First-principles data

- CoTeBr (P3m1), on the lattice of RhTeBr: r²SCAN+rVV10 stiffness matrix element C33 15.41 GPa, stiffness matrix element C44 6.69 GPa, Poisson's ratio (Voigt–Reuss–Hill average) 0.202
- BrNTi (R-3m): rev-vdW-DF2 stiffness matrix element C33 50.64 GPa, stiffness matrix element C44 7.54 GPa, Poisson's ratio (Voigt–Reuss–Hill average) 0.312
- MgS4Sc2 (R-3m): HSE06+D3 stiffness matrix element C33 26.38 GPa, stiffness matrix element C44 6.92 GPa, Poisson's ratio (Voigt–Reuss–Hill average) 0.341
- La2CdZnBi2O2 (P-4m2): DFT-PBEsol stiffness matrix element C33 71.74 GPa, stiffness matrix element C44 3.75 GPa, Poisson's ratio (Voigt–Reuss–Hill average) 0.380
- NbPSe (P4/nmm): DFT-r2SCAN stiffness matrix element C33 33.98 GPa, stiffness matrix element C44 7.54 GPa, Poisson's ratio (Voigt–Reuss–Hill average) 0.283
- AlBe2CuTe4 (I-42m): DFT-HSE06 stiffness matrix element C33 86.11 GPa, stiffness matrix element C44 42.80 GPa, Poisson's ratio (Voigt–Reuss–Hill average) 0.250, polycrystalline longitudinal sound velocity 4.404 km/s, polycrystalline shear wave velocity 2.542 km/s, elastic Debye temperature θ_D 287.7 K
- ordered AuAl0.5Ga0.5O2 (R-3m), on the lattice of Ag2AlGaO4: HSE12s stiffness matrix element C33 512.2 GPa, stiffness matrix element C44 35.74 GPa, Poisson's ratio (Voigt–Reuss–Hill average) 0.330, polycrystalline longitudinal sound velocity 5.408 km/s, polycrystalline shear wave velocity 2.727 km/s, elastic Debye temperature θ_D 404.8 K
- Ir5Pd (P4/mmm), on the lattice of Pt5Pd: DFT-r2SCAN stiffness matrix element C33 367.5 GPa, stiffness matrix element C44 147.7 GPa, Poisson's ratio (Voigt–Reuss–Hill average) 0.247, polycrystalline longitudinal sound velocity 4.671 km/s, polycrystalline shear wave velocity 2.708 km/s, elastic Debye temperature θ_D 361.2 K
- AgBa2GaO4 (P4/mmm): DFT-HSE06 stiffness matrix element C33 142.5 GPa, stiffness matrix element C44 22.17 GPa, Poisson's ratio (Voigt–Reuss–Hill average) 0.327, polycrystalline longitudinal sound velocity 4.701 km/s, polycrystalline shear wave velocity 2.386 km/s, elastic Debye temperature θ_D 312.9 K
- Hf2PtS8Ta (P3m1): rVV10 stiffness matrix element C33 43.79 GPa, stiffness matrix element C44 12.95 GPa, Poisson's ratio (Voigt–Reuss–Hill average) 0.241
- ordered Ge0.2Si0.8C (P3m1), on the lattice of SnSi4C5: DFT-PBEsol stiffness matrix element C33 429.3 GPa, stiffness matrix element C44 141.3 GPa, Poisson's ratio (Voigt–Reuss–Hill average) 0.120, polycrystalline longitudinal sound velocity 10.32 km/s, polycrystalline shear wave velocity 6.777 km/s, elastic Debye temperature θ_D 982.1 K
- CHfTi2 (P63/mmc): DFT-HSE06 stiffness matrix element C33 247.7 GPa, stiffness matrix element C44 62.24 GPa, Poisson's ratio (Voigt–Reuss–Hill average) 0.278, polycrystalline longitudinal sound velocity 5.609 km/s, polycrystalline shear wave velocity 3.113 km/s, elastic Debye temperature θ_D 416.3 K